First-principles data

Crystal, System, Method, Remark, Result
H diffusion along the Σ7 (21-30)[0001] symmetric tilt grain boundary in hcp Ru, -, RPBE, the same calculation in r2SCAN missed its lab check, segregation energy referenced to the solute's lowest-energy site in bulk Ru (negative values favor segregation) -0.27 eV
clean platinum (111) surface, "ordered monolayer of the thiol C6H5F9S (R-SH → RS* + ½ H2, R = 1H,1H,2H,2H-perfluorohexyl), surface density 3 molecules per nm², 1 in each cell", r2SCAN+rVV10 on rev-vdW-DF2 geometries, not checked against measurements, reaction energy per molecule relative to the uncoated surface and gas-phase molecules (negative = favorable) -2.35 eV; Φ_bare 5.84 eV